Computed values

crystal & space group & system & method & calculated band gap [eV] & observed \\
\hline
PtSn2S3Se3 & P3m1 & at 1.5 GPa & HSE06+D3 & 0.83 & - \\
Hf-Sc-Ir compound HfScIr2 & P42/mmc & +3.6% uniaxial strain along [100], other dimensions held & HSE & 0.00 & - \\
GaAl4N2P3 & I-4m2 & -0.5% uniaxial strain along [001] & GGA-PBEsol & 0.00 & - \\
stannite SnHgCu2Se4 & - & +1% biaxial strain in the (001) plane & r²SCAN & 0.00 & unstrained SnHgCu2Se4 (stannite, I-42m): band gap = 0.17 eV (300 K, direct) \\
C12H4Cl4S4 & P21/c & - & HSE06+D3(BJ) & 3.18 & - \\
VBaO2H & P4/mmm & - & HSE & 2.36 & - \\
InAlHgSe2Te2 & C2 & - & evGW0@r2SCAN & 1.92 & - \\
zinc hexafluorostannate & R-3 & - & HSE & 6.13 & - \\